First-principles data

At the r²SCAN+rVV10 level, vacancy-ordered double perovskite Rb2SnBr6 in Fm-3m shows a volume of 33.0 Å³/atom.
At the r²SCAN+rVV10 level, magnesium manganese selenide (MgMn4Se5) in Cmcm shows a volume of 19.8 Å³/atom.